DFT results

Compound  System  Theory  Remark  Result
neutral Ne atom interacting with a neutral Ir atom in vacuum  zero of energy at infinitely separated atoms, lowest electronic state obtained  scalar-relativistic Hartree-Fock  not checked against measurements  V(r = 0.6 Å) 619.6 eV; V(r = 0.7 Å) 354.9 eV; V(r = 0.8 Å) 215.7 eV
neutral Nb atom interacting with a neutral In atom in vacuum  zero of energy at infinitely separated atoms, lowest electronic state obtained  scalar-relativistic PBE0  not checked against measurements  V(r = 0.8 Å) 582.0 eV; V(r = 0.9 Å) 355.2 eV; V(r = 1 Å) 225.9 eV; V(r = 1.1 Å) 148.4 eV; V(r = 1.2 Å) 99.52 eV; V(r = 1.3 Å) 67.21 eV
neutral In atom interacting with a neutral Sn atom in vacuum  zero of energy at infinitely separated atoms, lowest electronic state obtained  scalar-relativistic CCSD(T)  not checked against measurements  V(r = 1.6 Å) 20.60 eV; V(r = 1.8 Å) 8.375 eV; V(r = 2 Å) 2.833 eV; V(r = 2.2 Å) 0.249 eV; V(r = 2.4 Å) -1.169 eV
an isolated pair of neutral Fe and Ba atoms  lowest electronic state found, relative to the separate atoms  scalar-relativistic PBE0  not checked against measurements  V(r = 1.3 Å) 34.63 eV; V(r = 1.4 Å) 21.51 eV; V(r = 1.5 Å) 13.26 eV; V(r = 1.6 Å) 8.076 eV; V(r = 1.8 Å) 2.566 eV; V(r = 2 Å) 0.808 eV